According to B2GP-PLYP-D3(BJ)//ωB97X-D3(BJ), gaseous TaH5 (name: tantalum pentahydride) (remark: not checked against measurements) has a vertical ionization energy of 11.07 eV, an adiabatic ionization energy (rearranged cation) of 8.46 eV, a vertical electron affinity EA_v of 1.06 eV, an adiabatic electron affinity of 1.27 eV and a vertical electron detachment energy of the anion of 1.54 eV.
According to PBE0-D3(BJ)//ωB97X-D3(BJ), gaseous NiCp(allyl) (name: (allyl)(cyclopentadienyl)nickel) (remark: not checked against measurements; the double hybrid and the other functionals disagree) has a vertical ionization energy of 6.81 eV and a vertical electron detachment energy of the anion of 1.03 eV.
At the B2GP-PLYP-D3(BJ)//ωB97X-D3(BJ) level, gaseous Sn(vinyl) (name: vinyltin) (remark: not checked against measurements) shows a vertical ionization energy of 6.71 eV, an adiabatic ionisation potential (AIP) of 6.68 eV, a vertical electron affinity EA_v of 0.93 eV, an adiabatic electron affinity of 0.98 eV and a vertical electron detachment energy of the anion of 1.00 eV.
At the r2SCAN-D4//ωB97X-D3(BJ) level, gaseous AlH2Et (name: ethyldihydridoaluminium) (remark: this method's mean absolute error is over its lab check's limit) shows a vertical ionization energy of 9.52 eV.
At the ωB97M-V//ωB97X-D3(BJ) level, gaseous Ir(allyl) (name: (allyl)iridium) (remark: not checked against measurements) shows a vertical ionization energy of 6.92 eV, an adiabatic ionisation potential (AIP) of 6.85 eV, a vertical electron affinity EA_v of 0.60 eV, an adiabatic electron affinity of 0.65 eV and a vertical electron detachment energy of the anion of 0.63 eV.
According to B2GP-PLYP-D3(BJ)//ωB97X-D3(BJ), gaseous IrO2I (name: iododioxoiridium) (remark: not checked against measurements) has a vertical ionization energy of 9.54 eV, an adiabatic ionisation potential (AIP) of 9.54 eV and an adiabatic electron affinity of 2.29 eV.
According to ωB97M-V//ωB97X-D3(BJ), gaseous GaCl2(Me-amd) (name: dichloro(N,N'-dimethylacetamidinato)gallium) (remark: not checked against measurements) has a vertical ionization energy of 8.58 eV, an adiabatic ionisation potential (AIP) of 8.23 eV, an adiabatic electron affinity (AEA) for forming the rearranged anion of 0.40 eV and an anion VDE (rearranged anion structure) of 3.05 eV.
At the B2GP-PLYP-D3(BJ)//ωB97X-D3(BJ) level, gaseous ScF2 (name: scandium difluoride) (remark: not checked against measurements) shows a vertical ionization energy of 7.18 eV, a vertical electron affinity EA_v of 1.11 eV, an adiabatic electron affinity of 1.13 eV and a vertical electron detachment energy of the anion of 1.19 eV.
At the ωB97M-V//ωB97X-D3(BJ) level, gaseous GeMe3(NC4H8) (name: trimethyl(pyrrolidino)germane) (remark: not checked against measurements) shows a vertical ionization energy of 7.78 eV and an adiabatic ionisation potential (AIP) of 6.98 eV.
At the CCSD(T)//ωB97X-D3(BJ) level, gaseous SnH2(SiH3) (name: dihydrido(silyl)tin) (remark: not checked against measurements) shows a vertical ionization energy of 7.92 eV, an adiabatic ionisation potential (AIP) of 7.20 eV, a vertical electron affinity EA_v of 1.48 eV, an adiabatic electron affinity of 2.18 eV and a vertical electron detachment energy of the anion of 2.72 eV.
At the ωB97M-V//ωB97X-D3(BJ) level, gaseous GeH2F2 (name: difluorogermane) shows a vertical ionization energy of 12.85 eV.
At the r2SCAN-D4//ωB97X-D3(BJ) level, gaseous HiPr-fmd (name: N,N'-diisopropylformamidine) (remark: this method's mean absolute error is over its lab check's limit) shows a vertical ionization energy of 7.90 eV.
According to r2SCAN-D4//ωB97X-D3(BJ), gaseous Sn(SH)2 (name: bis(sulfanyl)tin) (remark: not checked against measurements) has a vertical ionization energy of 8.90 eV, an adiabatic ionisation potential (AIP) of 8.70 eV, a vertical electron affinity EA_v of 0.87 eV, an adiabatic electron affinity of 1.21 eV and a vertical electron detachment energy of the anion of 1.54 eV.
According to B2GP-PLYP-D3(BJ)//ωB97X-D3(BJ), gaseous ZnEt(nPr) (name: ethyl(propyl)zinc) has a vertical ionization energy of 8.53 eV.
According to PBE0-D3(BJ)//ωB97X-D3(BJ), gaseous SiH2Me (name: dihydrido(methyl)silicon) (remark: not checked against measurements) has a vertical ionization energy of 8.27 eV, an adiabatic ionisation potential (AIP) of 7.43 eV, a vertical electron affinity EA_v of 0.48 eV and a vertical electron detachment energy of the anion of 1.50 eV.
At the ωB97M-V//ωB97X-D3(BJ) level, gaseous SnFI2 (name: fluorodiiodotin) (remark: not checked against measurements) shows a vertical ionization energy of 8.88 eV, an adiabatic ionisation potential (AIP) of 8.22 eV and an adiabatic electron affinity of 3.96 eV.
At the CCSD(T)//ωB97X-D3(BJ) level, gaseous Al(O2CH) (name: (formato)aluminium) (remark: not checked against measurements) shows a vertical ionization energy of 8.63 eV and an adiabatic ionisation potential (AIP) of 8.30 eV.
According to CCSD(T)//ωB97X-D3(BJ), gaseous PEt (name: ethylphosphorus) (remark: not checked against measurements) has a vertical ionization energy of 8.92 eV, an adiabatic ionisation potential (AIP) of 8.20 eV, a vertical electron affinity EA_v of 0.66 eV, an adiabatic electron affinity of 0.74 eV and a vertical electron detachment energy of the anion of 0.73 eV.
According to PBE0-D3(BJ)//ωB97X-D3(BJ), gaseous SeCl(NEtMe) (name: chloro(ethylmethylamido)selenium) (remark: not checked against measurements) has a vertical ionization energy of 8.51 eV, an adiabatic electron affinity for forming the anion as weakly bound fragments of 1.64 eV and a VDE (anion optimizes to a loose complex of fragments) of 3.78 eV.
According to ωB97M-V//ωB97X-D3(BJ), gaseous CHBr2 (name: dibromomethyl radical) (remark: not checked against measurements) has a vertical ionization energy of 8.29 eV, a vertical electron affinity EA_v of 0.66 eV, an adiabatic electron affinity of 1.69 eV and a vertical electron detachment energy of the anion of 2.76 eV.
According to CCSD(T)//ωB97X-D3(BJ), gaseous GeH3(SiMe3) (name: (trimethylsilyl)germane) has a vertical ionization energy of 9.55 eV.
According to PBE0-D3(BJ)//ωB97X-D3(BJ), gaseous GeHMeCl2 (name: dichloro(methyl)germane) (remark: not checked against measurements) has a vertical ionization energy of 10.69 eV, an adiabatic ionisation potential (AIP) of 10.38 eV, an adiabatic electron affinity of 0.81 eV and a vertical electron detachment energy of the anion of 2.80 eV.
According to PBE0-D3(BJ)//ωB97X-D3(BJ), gaseous Mo(NH3) (name: amminemolybdenum) (remark: not checked against measurements; a ground state's spin is unsure) has a vertical ionization energy of 5.63 eV, an adiabatic ionisation potential (AIP) of 5.42 eV and a vertical electron affinity EA_v of 0.25 eV.
According to CCSD(T)//ωB97X-D3(BJ), gaseous WO2Me2 (name: dimethyldioxotungsten) (remark: not checked against measurements) has a vertical ionization energy of 11.06 eV, an adiabatic ionisation potential (AIP) of 10.42 eV, a vertical electron affinity EA_v of 0.63 eV, an adiabatic electron affinity of 1.22 eV and a vertical electron detachment energy of the anion of 1.78 eV.
According to PBE0-D3(BJ)//ωB97X-D3(BJ), gaseous AlBr3(NCMe) (name: (acetonitrile)tribromoaluminium) (remark: not checked against measurements) has a vertical ionization energy of 9.23 eV, an adiabatic ionisation potential (AIP) of 8.93 eV, a vertical electron affinity EA_v of 0.24 eV, an adiabatic electron affinity of 1.42 eV and a vertical electron detachment energy of the anion of 3.10 eV.
According to ωB97M-V//ωB97X-D3(BJ), gaseous ZnCl(OPh) (name: chloro(phenoxo)zinc) (remark: not checked against measurements) has a vertical ionization energy of 8.27 eV, an adiabatic ionisation potential (AIP) of 7.97 eV, a vertical electron affinity EA_v of 0.07 eV, an adiabatic electron affinity of 1.18 eV and a vertical electron detachment energy of the anion of 2.59 eV.
At the PBE0-D3(BJ)//ωB97X-D3(BJ) level, gaseous TeBr (name: tellurium monobromide) (remark: not checked against measurements) shows a vertical ionization energy of 8.68 eV, an adiabatic ionisation potential (AIP) of 8.65 eV, a vertical electron affinity EA_v of 2.15 eV, an adiabatic electron affinity of 2.28 eV and a vertical electron detachment energy of the anion of 2.32 eV.
According to r2SCAN-D4//ωB97X-D3(BJ), gaseous AgCp (name: (cyclopentadienyl)silver) (remark: not checked against measurements) has a vertical ionization energy of 7.40 eV, an adiabatic ionisation potential (AIP) of 7.14 eV, a vertical electron affinity EA_v of 1.26 eV, an adiabatic electron affinity of 1.36 eV and a vertical electron detachment energy of the anion of 1.61 eV.
At the CCSD(T)//ωB97X-D3(BJ) level, gaseous MeNO2 (name: nitromethane) shows a vertical ionization energy of 11.53 eV, an adiabatic ionisation potential (AIP) of 11.14 eV and an adiabatic electron affinity of 0.16 eV.
At the B2GP-PLYP-D3(BJ)//ωB97X-D3(BJ) level, gaseous MnS2 (name: manganese disulfide) (remark: not checked against measurements) shows a vertical ionization energy of 9.11 eV, an adiabatic ionization energy (rearranged cation) of 8.15 eV, a vertical electron affinity EA_v of 3.07 eV, an adiabatic electron affinity of 3.00 eV and a vertical electron detachment energy of the anion of 3.07 eV.
According to CCSD(T)//ωB97X-D3(BJ), gaseous GeF3(NH2) (name: aminotrifluorogermane) (remark: not checked against measurements) has a vertical ionization energy of 11.78 eV, an adiabatic ionisation potential (AIP) of 10.81 eV, an adiabatic electron affinity of 0.57 eV and a vertical electron detachment energy of the anion of 3.13 eV.
At the PBE0-D3(BJ)//ωB97X-D3(BJ) level, gaseous Si(NMe2)2(OMe) (name: bis(dimethylamido)(methoxo)silicon) (remark: not checked against measurements) shows a vertical ionization energy of 6.77 eV, an adiabatic ionisation potential (AIP) of 5.39 eV, a vertical electron affinity EA_v of 0.17 eV, an adiabatic electron affinity of 0.96 eV and a vertical electron detachment energy of the anion of 1.83 eV.